Q: What does DFT-r2SCAN give for Y4CoSe3 (space group P2/c)?
A: The Y–Co nearest-neighbor distance is 2.64 Å and the Y–Se nearest-neighbor distance is 2.87 Å.

Task: estimate the r2SCAN+rVV10 result for Rb3Bi2Cl9 (space group P321).
Answer: Bi–Cl nearest-neighbor distance 2.58 Å and Rb–Cl nearest-neighbor distance 3.32 Å